Computed values

With r2SCAN+rVV10, we obtain for the reaction P-O + H2S → P-SH + H-O of one molecule with one P-O bond in BPSG with an atomic ratio B:P:Si = 3:2:14 (modeled as Si28B6P4O75) (at one 1.57 Å bond picked for a low transition state and for a low product, with the attacked P bonded to 4 O, and the leaving O to 1 P and 1 Si at an angle of 151° to the bond, with the molecule beside it, before it reacts) (remark: the glass is a bond-switching model) a Bader charge on the attacked P atom of 3.78 e, a Bader effective charge of the departing O atom of -1.60 e, a Bader charge of the molecule-derived S of 0.07 e and a Bader charge on the transferred H atom of -0.05 e.